According to PBEsol+DMFT, a (010) surface slab of Ir₅Mn (about 11 Å thick) has a maximum long-time d-shell magnetic moment in the paramagnetic phase of 1.875 Bohr magnetons and a largest instantaneous d-shell magnetic moment of 2.652 Bohr magnetons.
At the PBEsol+DMFT level, the (112̄0) rhombohedral FeLa surface (R3̄m) (5.9 Å film) shows a maximum long-time d-shell magnetic moment in the paramagnetic phase of 1.058 Bohr magnetons, a largest instantaneous d-shell magnetic moment of 2.056 Bohr magnetons and a quasiparticle mass renormalisation of 1.940.
According to PBEsol+DMFT, a (110) surface slab of In₄Ti₅ (about 7 Å thick, with Pb for the outermost In) has a maximum long-time d-shell magnetic moment in the paramagnetic phase of 0.438 Bohr magnetons, a largest instantaneous d-shell magnetic moment of 1.739 Bohr magnetons and a quasiparticle mass renormalisation of 1.313.
At the PBEsol+DMFT level, substitutional Sc on the Ti site (Sc_Ti) in tetragonal Au₂Ti (I4/mmm) (1 in 9) shows a maximum long-time d-shell magnetic moment in the paramagnetic phase of 0.449 Bohr magnetons and a largest instantaneous d-shell magnetic moment of 1.690 Bohr magnetons.
According to PBEsol+DMFT, a neutral O vacancy (V_O) (next to 2 Pd and 1 Sb) in rhombohedral Pd₃SbO₈ (R3̄m) (24-atom cell) has a maximum long-time d-shell magnetic moment in the paramagnetic phase of 0.056 Bohr magnetons and a largest instantaneous d-shell magnetic moment of 1.116 Bohr magnetons.
At the PBEsol+DMFT level, the (110) surface of half-Heusler ErNiSb (F-43m) (6.6 Å film) shows a maximum long-time d-shell magnetic moment in the paramagnetic phase of 0.081 Bohr magnetons, a largest instantaneous d-shell magnetic moment of 0.966 Bohr magnetons and a quasiparticle mass renormalisation of 1.149.
At the PBEsol+DMFT level, neutral antisite Ga on the Mn sublattice (Ga_Mn) in trigonal Ga₂Co₃Mn (P3̄m1) (36-atom cell) shows a maximum long-time d-shell magnetic moment in the paramagnetic phase of 3.419 Bohr magnetons and a largest instantaneous d-shell magnetic moment of 3.603 Bohr magnetons.
At the PBEsol+DMFT level, substitutional Zn on the Mn site (Zn_Mn) (5-fold site) in tetragonal Mn₃N₂ (P4/mmm) (1 in 24) shows a maximum long-time d-shell magnetic moment in the paramagnetic phase of 4.257 Bohr magnetons and a largest instantaneous d-shell magnetic moment of 4.352 Bohr magnetons.
According to PBEsol+DMFT, the (100) orthorhombic MoTaSi surface (Pnma) (3.4 Å film) has a maximum long-time d-shell magnetic moment in the paramagnetic phase of 0.105 Bohr magnetons, a largest instantaneous d-shell magnetic moment of 1.765 Bohr magnetons and a quasiparticle mass renormalisation of 1.057.
At the PBEsol+DMFT level, orthorhombic Cu₂Pd₆Fe (Fmmm) shows a maximum long-time d-shell magnetic moment in the paramagnetic phase of 2.986 Bohr magnetons and a largest instantaneous d-shell magnetic moment of 3.095 Bohr magnetons.
At the PBEsol+DMFT level, a neutral Co-on-Ge antisite in MnCo2Ge (P4/mmm) (32-atom cell) shows a maximum long-time d-shell magnetic moment in the paramagnetic phase of 3.410 Bohr magnetons and a largest instantaneous d-shell magnetic moment of 3.588 Bohr magnetons.
According to PBEsol+DMFT, the (100) tetragonal AuRh₂Zr₂ surface (P4/mbm) (3.7 Å film) has a maximum long-time d-shell magnetic moment in the paramagnetic phase of 0.135 Bohr magnetons, a largest instantaneous d-shell magnetic moment of 1.244 Bohr magnetons and a quasiparticle mass renormalisation of 1.076.
According to PBEsol+DMFT, trigonal Pd₂MnO₆ (P3̄1m) has a maximum long-time d-shell magnetic moment in the paramagnetic phase of 2.934 Bohr magnetons and a largest instantaneous d-shell magnetic moment of 3.133 Bohr magnetons.
At the PBEsol+DMFT level, MgNiN (P4/mmm) shows a maximum long-time d-shell magnetic moment in the paramagnetic phase of 0.241 Bohr magnetons, a largest instantaneous d-shell magnetic moment of 1.039 Bohr magnetons and a quasiparticle mass renormalisation of 1.690.
At the PBEsol+DMFT level, substitutional Sn on the Mn site (Sn_Mn) in monoclinic MnLi₂Br₅ (Cm) (1 in 4) shows a maximum long-time d-shell magnetic moment in the paramagnetic phase of 4.708 Bohr magnetons and a largest instantaneous d-shell magnetic moment of 4.740 Bohr magnetons.
According to PBEsol+DMFT, tetragonal IrFe₃Ti₄ (P4/mmm) has a maximum long-time d-shell magnetic moment in the paramagnetic phase of 0.412 Bohr magnetons, a largest instantaneous d-shell magnetic moment of 1.731 Bohr magnetons and a quasiparticle mass renormalisation of 1.501.
According to PBEsol+DMFT, substitutional Sb on the Co site (Sb_Co) in tetragonal Co₂B (I4/mcm) (1 in 16) has a maximum long-time d-shell magnetic moment in the paramagnetic phase of 0.556 Bohr magnetons and a largest instantaneous d-shell magnetic moment of 1.526 Bohr magnetons.
At the PBEsol+DMFT level, substitutional Rh on the Ge site (Rh_Ge) in LiNbO3-type ZnGeO₃ (25% Rh) shows a maximum long-time d-shell magnetic moment in the paramagnetic phase of 0.780 Bohr magnetons and a largest instantaneous d-shell magnetic moment of 1.388 Bohr magnetons.
At the PBEsol+DMFT level, tetragonal NbLaPO (P4/nmm) shows a maximum long-time d-shell magnetic moment in the paramagnetic phase of 0.190 Bohr magnetons and a largest instantaneous d-shell magnetic moment of 1.720 Bohr magnetons.
According to PBEsol+DMFT, a neutral O vacancy (Vac_O) (4-fold site) in trigonal VCsS₂O₈ (P3̄) (36-atom cell) has a maximum long-time d-shell magnetic moment in the paramagnetic phase of 1.967 Bohr magnetons and a largest instantaneous d-shell magnetic moment of 2.149 Bohr magnetons.
According to PBEsol+DMFT, hexagonal Co₃Cr (P6₃/mmc) has a maximum long-time d-shell magnetic moment in the paramagnetic phase of 0.261 Bohr magnetons, a largest instantaneous d-shell magnetic moment of 2.056 Bohr magnetons and a quasiparticle mass renormalisation of 1.543.
At the PBEsol+DMFT level, Fe4Ge (I4/m) shows a maximum long-time d-shell magnetic moment in the paramagnetic phase of 1.501 Bohr magnetons and a largest instantaneous d-shell magnetic moment of 2.183 Bohr magnetons.
According to PBEsol+DMFT, cubic Al₂FeMn (Fm3̄m) has a maximum long-time d-shell magnetic moment in the paramagnetic phase of 2.420 Bohr magnetons and a largest instantaneous d-shell magnetic moment of 2.816 Bohr magnetons.
According to PBEsol+DMFT, substitutional Zn on the Co site (Zn_Co) (next to 4 Co and 8 Ni) in tetragonal Ni₄Co₃ (I4/mmm) (16.7% Zn) has a maximum long-time d-shell magnetic moment in the paramagnetic phase of 1.282 Bohr magnetons and a largest instantaneous d-shell magnetic moment of 1.697 Bohr magnetons.